HSE gives Cr4AsP (space group P4/mmm) (1 + 1 superlattice) (remark: not the ground state) a calculated band-gap energy of 0.00 eV.

HSE gives CsRbZn2Sb2 (space group P-3m1) a calculated band-gap energy of 1.18 eV.

HSE06+D3(BJ) gives a 2D form of Ni3GeTe2 (two layers, parallel, Te over Te) a calculated band-gap energy of 0.00 eV.

revTPSS predicts that Ta2VMn (space group P4/mmm) has a calculated band-gap energy of 0.00 eV.

GGA-PBEsol predicts that Pd2Pb2SeS (space group P2_1) (4 + 4 superlattice) has a calculated band-gap energy of 0.00 eV.

r²SCAN+rVV10 gives Hf3Zr3PtPd (space group R3) (1 + 1 superlattice) a calculated band-gap energy of 0.00 eV.

M08-HX predicts that InAsSSe2 (space group P3m1) has a calculated band-gap energy of 2.91 eV.

DD-r²SCANH gives Rb2Al2BiAsH2 (space group Pm) (1 + 1 superlattice) a calculated band-gap energy of 1.93 eV.